Simulation summary

| compound | symmetry | case | functional | peak figure of merit with holes at 600 K for the lattice scaled from 300 K |
|---|---|---|---|---|
| Cu2ZnIn2S5 | Cm, monoclinic | - | derived from AMSET without the carriers' screening of phonons (r2SCAN's bands fitted to HSE06's, with spin-orbit coupling), and from the phonons' Boltzmann equation (r2SCAN) | 0.11 |
| NaHgCdInTe4 | I-4, tetragonal | temperature: 600, bands: hse06, carriers: holes, doping: 19 | derived from AMSET without the carriers' screening of phonons (r2SCAN's bands fitted to HSE06's, with spin-orbit coupling), and from the phonons' Boltzmann equation (r2SCAN) | 0.91 |
| antiperovskite Mg3BiN | - | temperature: 300 | derived from AMSET without the carriers' screening of phonons (r2SCAN's bands fitted to HSE06's, with spin-orbit coupling), and from the phonons' Boltzmann equation (r2SCAN+rVV10) | 0.18 |
| Cu3Au3Ta2Te8 | R3m, rhombohedral | temperature: 600, bands: hse06, carriers: holes, doping: 19 | derived from AMSET without the carriers' screening of phonons (r2SCAN's bands fitted to HSE06's, with spin-orbit coupling), and from the phonons' Boltzmann equation (r2SCAN+rVV10) | 1.19 |
| CuAuGa2Te4 | Pc | temperature: 600, bands: hse06, carriers: holes, doping: 19 | derived from AMSET without the carriers' screening of phonons (r2SCAN's bands fitted to HSE06's, with spin-orbit coupling), and from the phonons' Boltzmann equation (r2SCAN) | 1.15 |
| MgTe9 | C2 | temperature: 300 | derived from AMSET without the carriers' screening of phonons (r2SCAN's bands fitted to HSE06's, with spin-orbit coupling), and from the phonons' Boltzmann equation (r2SCAN+rVV10) | 0.62 |
| In3SbTe3 | Cm | temperature: 300 | derived from AMSET without the carriers' screening of phonons (r2SCAN's bands fitted to HSE06's, with spin-orbit coupling), and from the phonons' Boltzmann equation (r2SCAN+rVV10) | 0.52 |
| TlSe-type thallium indium disulfide | I4/mcm, tetragonal | temperature: 600, bands: hse06, carriers: holes, doping: 19 | derived from AMSET without the carriers' screening of phonons (r2SCAN's bands fitted to HSE06's, with spin-orbit coupling), and from the phonons' Boltzmann equation (r2SCAN+rVV10) | 0.28 |